DFT results

Cu atom inserted into amorphous Na₂Si₂O₅, total charge -1, E_F halfway between the band edges, sample mean over cells with the metal at each cell's lowest-energy site; DD-PBE0 on r2SCAN geometries (remark: not checked against measurements; a learned potential made the glass); solution energy (against a free Cu atom): 1.30 eV